Calculated properties

Task: estimate the r2SCAN meta-GGA result for ordered In0.25Ga0.75N (No. 8).
Answer: hole Fröhlich polaron binding energy 86 meV and binding energy E_b of the Frohlich electron polaron 30 meV

Q: What does r2SCAN meta-GGA give for AlCrS3 (No. 62) (600 K)?
A: The lattice thermal conductivity κ_L is 10 W/(m·K), the κ_lat without phonon-isotope scattering is 10 W/(m·K), the κ_lat (grain size 100 nm) is 6.5 W/(m·K), the phonon thermal diffusivity is 5.4 mm²/s, the C_V is 1.92 MJ/(m³ K) and the anharmonic phonon linewidth as a percentage of phonon frequency (weighted by heat capacity) is 1.2.